Simulation summary

According to DFT (r2SCAN), a substitutional barium impurity at the hafnium site paired with a substitutional aluminum impurity at the hafnium site (BaHf–AlHf) in baddeleyite-type HfO2 (charge -3, atom: O with 1 Al at 1.78 Å, 1 Hf at 2.01 Å and 1 Ba at 2.43 Å, 1.8 Å from the defect) has an O Bader charge q (ground state) of -1.44 e and a change in O Bader charge relative to the perfect crystal of -0.15 e.